Computed values

formula, functional, remark, effective work function (EWF) [eV]
"crystalline PdRe/a-ZrO2 gate stack, with 2 O/nm² at the interface", r²SCAN, a learned potential made the glass; this method failed its lab check, 4.618
"crystalline TiWN2/a-HfO2 gate stack, with 7 O/nm² at the interface", r²SCAN, a learned potential made the glass; this method failed its lab check, 5.233
BiTl/a-HfO2 gate stack, r²SCAN, a learned potential made the glass; this method failed a lab check: effective work function on HfO₂, 3.951
crystalline MoW/a-Al2O3 gate stack, r²SCAN, a learned potential made the glass; this method failed its lab check, 4.133
crystalline Mo3NbC4 on amorphous Al2O3 with 4.5 O/nm² between them, r²SCAN, a learned potential made the glass; this method failed its lab check, 4.699
La3Pt/a-HfO2 gate stack, r²SCAN, a learned potential made the glass; this method failed a lab check: effective work function on HfO₂, 3.299
Ta3Cu/a-HfSiO4 gate stack, r²SCAN, a learned potential made the glass; this method failed a lab check: effective work function on HfO₂, 4.063
"largely disordered Cu3La/a-HfSiO4 gate stack, with 7 O/nm² at the interface", r²SCAN, a learned potential made the glass; this method failed its lab check, 3.880